Calculated properties

Crystal, Space group, Case, Functional, Remark, Result, experiment
Al4CO4, Cmc21, -, r2SCAN meta-GGA, -, Froehlich coupling parameter of the electron polaron 1.14; e⁻ polaron binding energy 112 meV; m*_pol (electron) 0.49 m₀; averaged LO-phonon energy ELO 96 meV, -
PtGeSe₃, C2/m, -, r²SCAN and r²SCAN+rVV10, -, electronic dielectric constant 8.61; phonon contribution to the static permittivity 0.90; refr. index 2.93; linear birefringence 0.543; normal-incidence reflectance below the band gap 0.242; electronic polarizability volume 21.1 Å³ per formula unit, -
Mo₃B₂, P4/mbm, -, r2SCAN meta-GGA, -, αV/3 at 100 K 2.6 ppm/K; αV/3 at 200 K 4.9 ppm/K; αV/3 at 300 K 6.0 ppm/K; αV/3 at 400 K 6.6 ppm/K; αV/3 at 500 K 6.9 ppm/K; αV/3 at 700 K 7.3 ppm/K, -
HgMg₃Se₄, Pmn2₁, -, r²SCAN and r²SCAN+rVV10, signs depend on the cell's orientation, linear EO (Pockels) coefficient r33 -3.59 pm/V; linear EO (Pockels) coefficient r13 2.21 pm/V; linear EO (Pockels) coefficient r51 1.86 pm/V; linear EO (Pockels) coefficient r23 1.74 pm/V; linear EO (Pockels) coefficient r42 1.60 pm/V, -
MoWSe₄, P-6m2, -, r2SCAN meta-GGA, -, temperature derivative of the conduction band minimum energy at 300 K without thermal expansion -0.20 meV/K; fixed-lattice zero-point renormalisation of the conduction band edge -30 meV; CBM renormalization at 300 K without thermal expansion -71 meV, -
Gd11Y5O24, C2, at 300 K, r2SCAN meta-GGA, -, frequency ω at which the normalized cumulative κL of 100 nm grains reaches 50% 64 cm-1; frequency ω at which the normalized cumulative κL of 100 nm grains reaches 90% 128 cm-1, -
CrV3Se6, P-1, -, r2SCAN meta-GGA, -, formation energy from the elements -0.92 eV per atom, -
In2Te3, Cc, electrons, HSE06 + spin-orbit coupling, -, maximum S²σ/τ at 300 K for abs(S) ≥ 100 μV/K 1.5 ×10¹⁰ W/(m K² s), -
AgAsSeO₆, P312, mobile electrons, HSE06 + spin-orbit coupling, -, thermopower at 900 K for a doping level of 1e+18 cm⁻³ -520 μV/K; thermopower at 900 K for a doping level of 1e+19 cm⁻³ -324 μV/K; thermopower at 900 K for a doping level of 1e+20 cm⁻³ -145 μV/K, -
double perovskite MoLa₂LiO₆, -, -, r²SCAN+U and HSE06, -, frequency of the strongest IR mode 314 cm-1; band strength A of the most intense IR absorption 1072 km/mol; sum of IR intensities 10688 km/mol; wavenumber of the highest-lying longitudinal polar phonon 700 cm-1, -
GaIrRuZr, F-43m, -, r2SCAN meta-GGA, -, root-mean-square displacement of Zr along one axis at 0 K 0.032 angstrom; root-mean-square displacement of Ru along one axis at 0 K 0.032 angstrom; root-mean-square displacement of Ir along one axis at 0 K 0.028 angstrom; root-mean-square displacement of Ga along one axis at 0 K 0.039 angstrom, -
SnPdHo, Pnma, -, r2SCAN meta-GGA, -, plasma frequency 3.9 eV; Fermi velocity vF (rms) 0.55 ×10⁶ m/s; sum of the spin-up and spin-down DOS at the Fermi energy 0.41 per eV per atom; EPC constant λ 0.45; electron-phonon coupling parameter for transport 0.47; λtr-weighted median phonon energy 9.3 meV, -
Cs₂Mo₃O₁₂Se, P6₃, 300 K, r2SCAN meta-GGA, -, phonon thermal conductivity in the a direction inside one 100 nm grain 1.2 W/mK; intragrain lattice thermal conductivity along b for a grain size of 100 nm 1.2 W/mK; c-axis lattice thermal conductivity of a single 100 nm grain 0.50 W/mK, -
BeAg₂GeSe₄, I-4, -, r2SCAN meta-GGA, -, electronic dielectric constant 8.03; phonon contribution to the static permittivity 2.61; refr. index 2.83; linear birefringence 0.034; normal-incidence reflectance below the band gap 0.229; electronic polarizability volume 30.8 Å³ per formula unit, -
VCr₃AlS₈, R3m, 600 K, r2SCAN meta-GGA, -, frequency ω at which the normalized cumulative κL of 100 nm grains reaches 50% 70 cm-1; frequency ω at which the normalized cumulative κL of 100 nm grains reaches 90% 151 cm-1, -
palladium monoselenide (PdSe), P4₂/m, -, r2SCAN meta-GGA, -, average phonon frequency ⟨ω⟩ 164 cm-1; Debye temperature from the mean lattice vibrational frequency 315 K; largest phonon band gap 0 cm-1; zero-point energy 30.5 meV atom⁻¹; gravimetric heat capacity at constant volume (298 K) 0.253 J g⁻¹ K⁻¹, -
InScBi₂O₆, R3, 300 K, r2SCAN meta-GGA, -, force from third-order IFCs as % of that from second-order IFCs at classical thermal displacements 16; 4ph percentage of the scattering rate of heat-carrying modes 14; coherence contribution to lattice thermal conductivity in percent 15, -
Bi₂AsS₂, C2/m, 600 K, r²SCAN+rVV10, -, phonon thermal conductivity in the a direction inside one 100 nm grain 0.50 W/mK; intragrain lattice thermal conductivity along b for a grain size of 100 nm 1.4 W/mK; c-axis lattice thermal conductivity of a single 100 nm grain 0.54 W/mK, -
VNaCs₂Cl₆, Fm-3m, 300 K, r²SCAN+U+rVV10, -, force from third-order IFCs as % of that from second-order IFCs at classical thermal displacements 23; 4ph percentage of the scattering rate of heat-carrying modes 17; coherence contribution to lattice thermal conductivity in percent 15, -
Pt₄TiHf₂Sb₄, I-42m, -, r2SCAN meta-GGA, signs depend on the cell's orientation, piezoelectric matrix element d14 (strain-charge form) -1.4 pC/N; piezoelectric matrix element d36 (strain-charge form) -0.4 pC/N, -
Ge₃Se₂S, C2/m, mobile electrons, r²SCAN + spin-orbit coupling, "The undoped crystal's own electrons and holes change the coefficient by 10 μV/K or more up to 10¹⁹ per cm³ at 300 K, up to 10¹⁹ at 600 K and up to 10²⁰ at 900 K, and the second set's often at heavier doping and lower temperature too. Those values, of which some even have their sign reversed, hang on the gap, and on giving electrons and holes the same relaxation time. r2SCAN can close a real gap. HSE06 gives these bands a gap of 0.15 eV", maximum S²σ/τ at 300 K for abs(S) ≥ 100 μV/K 13 ×10¹⁰ W/(m K² s); maximum S²σ/τ at 600 K for abs(S) ≥ 100 μV/K 60 ×10¹⁰ W/(m K² s), -
lanthanum yttrium sulfide (LaYS₃), Pnma, -, r²SCAN and r²SCAN+rVV10, -, electronic dielectric constant 6.21; phonon contribution to the static permittivity 13.2; refr. index 2.49; linear birefringence 0.076; normal-incidence reflectance below the band gap 0.183; electronic polarizability volume 19.0 Å³ per formula unit, -
WZr₃N₆, Cmc2₁, -, HSE06 hybrid DFT, -, electronic dielectric constant 7.97; refr. index 2.82; linear birefringence 0.174; normal-incidence reflectance below the band gap 0.227; electronic polarizability volume 20.9 Å³ per formula unit, -
InBiSe₃, R3m, mobile electrons, HSE06 + spin-orbit coupling, -, thermopower at 900 K for a doping level of 1e+18 cm⁻³ -304 μV/K; thermopower at 900 K for a doping level of 1e+19 cm⁻³ -306 μV/K; thermopower at 900 K for a doping level of 1e+20 cm⁻³ -163 μV/K, -
Al2Te5, C2/m, -, r²SCAN + spin-orbit coupling, "The undoped crystal's own electrons and holes change the coefficient by 10 μV/K or more up to 10¹⁸ per cm³ at 900 K, and the second set's often at heavier doping and lower temperature too. Those values hang on the gap, and on giving electrons and holes the same relaxation time. r2SCAN usually makes a gap too narrow. HSE06 gives these bands a gap of 1.38 eV", "Seebeck coefficient S (undoped, DOS scattering, 600 K) -722 μV/K; Seebeck coefficient S (undoped, DOS scattering, 900 K) -490 μV/K", -
α-GeSe, Pnma, -, r2SCAN meta-GGA, -, average electronic dielectric constant 12.70; average static dielectric constant 19.0; average polar optical phonon (POP) energy 26 meV; mean energy of the phonon modes ⟨Eph⟩ 17 meV, -
V₂Te₂O₉, Fdd2, -, r2SCAN meta-GGA, -, peak electromechanical coupling k² of the shear thickness mode 4.0 %, -
KC8, Fddd, -, r2SCAN meta-GGA, -, plasma frequency 4.2 eV; Fermi velocity vF (rms) 0.63 ×10⁶ m/s; sum of the spin-up and spin-down DOS at the Fermi energy 0.21 per eV per atom; EPC constant λ 0.43; electron-phonon coupling parameter for transport 0.46; λtr-weighted median phonon energy 130 meV, "plasma energy = 5.8 eV (unscreened, graphite intercalation compound, EELS), electron–phonon coupling constant = 0.3 (by McMillan's formula, mu* = 0.1 assumed)"
WZ indium(III) phosphide, -, -, HSE06 + spin-orbit coupling, -, undoped Seebeck coefficient at 900 K -614 μV/K, -
Cs₂Mg(SCN)₄·2H₂O, C2/c, -, r²SCAN+rVV10, without LO-TO splitting, highest optical phonon frequency at Γ 3738 cm-1, -
6R-lead diiodide, -, -, r²SCAN and r²SCAN+rVV10, -, wavenumber of the highest-lying longitudinal polar phonon 125 cm-1, -
AlAgTeS, I2₁2₁2₁, -, r²SCAN+rVV10, has imaginary modes; without LO-TO splitting, highest optical phonon frequency at Γ 422 cm-1, -